* TaPt3S2Se6 (space group Pm), neutral S vacancy (next to 3 Pt), 36-atom cell: PBE+D3(BJ) average DOS within approximately ±0.4 eV of the Fermi level 0.327 states/eV per atom